{"compound": "Zr(NEtMe)4 adsorbed on bare Ti(0001)", "system": "coverage 0.64 per nm², intact", "method": "r²SCAN+rVV10", "remark": "may include a change of the slab's magnetic state; the slab's magnetism is unchecked; the slab's magnetism is probably much exaggerated; at best metastable, as a reacted form is lower in r2SCAN+rVV10", "largest Δr(C–N) upon adsorption [Å]": 0.034}